r2SCAN meta-GGA gives SrRuRhAs2 [I-4m2, No. 119] an As 4p orbital occupancy per atom of 3.7 and an occupied As 4p band center relative to the Fermi level of -4.38 eV.
r2SCAN meta-GGA gives Tl2Zn(SO4)2·6H2O [P2_1/c, No. 14] a H 1s orbital occupancy per atom of 0.4, a DOS-weighted average of E − E_VBM over occupied H 1s states of -7.09 eV, a S 3p orbital occupancy per atom of 1.2, a DOS-weighted average of E − E_VBM over occupied S 3p states of -5.86 eV, an O 2p orbital occupancy per atom of 5.0 and a DOS-weighted average of E − E_VBM over occupied O 2p states of -3.25 eV.
r2SCAN meta-GGA gives Sr4ZnAl3 [Pmm2] a Zn 3d orbital occupancy per atom of 10, an occupied Zn 3d band center relative to the Fermi level of -7.22 eV, an Al 3p orbital occupancy per atom of 3.1 and an occupied Al 3p band center relative to the Fermi level of -1.36 eV.
r2SCAN+rVV10 gives Y4AgTe2Se [P2/m, No. 10] a Te 5p orbital occupancy per atom of 4.5, an occupied Te 5p band center relative to the Fermi level of -4.16 eV, a Se 4p orbital occupancy per atom of 4.6 and an occupied Se 4p band center relative to the Fermi level of -4.87 eV.
r2SCAN meta-GGA gives LaN2 [C2/c, No. 15] a La 5d orbital occupancy per atom of 1.6, an occupied La 5d band center relative to the Fermi level of -4.01 eV, a La 4f orbital occupancy per atom of 0.3, an occupied La 4f band center relative to the Fermi level of -2.08 eV, a N 2p orbital occupancy per atom of 3.4 and an occupied N 2p band center relative to the Fermi level of -5.32 eV.
r2SCAN+rVV10 predicts that C15H20N2O [Cc] has a N 2p orbital occupancy per atom of 3.2 and a DOS-weighted average of E − E_VBM over occupied N 2p states of -4.80 eV.
r2SCAN+rVV10 predicts that YAuGeTe3 [Cmcm] has an Y 4d orbital occupancy per atom of 2.0, an Au 5d orbital occupancy per atom of 9.6, an occupied Au 5d band center relative to the Fermi level of -5.23 eV, a Ge 4s orbital occupancy per atom of 1.9, an occupied Ge 4s band center relative to the Fermi level of -7.76 eV and a Ge 4p orbital occupancy per atom of 2.1.
r2SCAN meta-GGA predicts that BaIn(AsO4)2 [C2/m] has a Ba 5p orbital occupancy per atom of 5.9, an occupied Ba 5p band center relative to the Fermi level of -9.84 eV, an In 5s orbital occupancy per atom of 0.5, an occupied In 5s band center relative to the Fermi level of -5.40 eV, an In 5p orbital occupancy per atom of 0.7 and an occupied In 5p band center relative to the Fermi level of -3.76 eV.